DFT results

When the second transition state in the aqueous cleavage of the Si-O bond of Si(OSiH3)3-OH (a cluster model of SiO2) by HO2⁻ (keeping its O-O bond) (3 further explicit waters, etchant at 1 mol/L, associative path; at this point: Si-O breaks and H transfer) is calculated with ωB97M-V/SMD//B3LYP-D4, the Si-O Wiberg bond order (bond to the leaving group) is 0.26, the IAO partial charge of the central Si is 1.86 e and the IAO partial charge of the leaving oxygen atom is -0.75 e.

When the first transition state in the aqueous cleavage of the Si-O bond of Si(OH)3-OSO2OH (a cluster model of SiO2 in sulfuric acid) by H3PO4 (3 further explicit waters, etchant at 1 mol/L, associative path; at this point: Si-O forms) is calculated with ωB97M-V/SMD//B3LYP-D4, the Si-O Wiberg bond order (bond to the leaving group) is 0.61, the IAO partial charge of the central Si is 1.90 e, the IAO partial charge of the leaving oxygen atom is -0.95 e and the Wiberg index for the partially formed Si-O bond is 0.30.